YLu3Zr2P6 (space group Amm2, No. 38), -0.75% (010) biaxial strain | PBEsol | density of states within about 0.4 eV of the Fermi level 0.263 states/eV per atom | energy relative to the unstrained cell 2.094 meV/atom | mean in-plane stress, positive in tension -2.374 GPa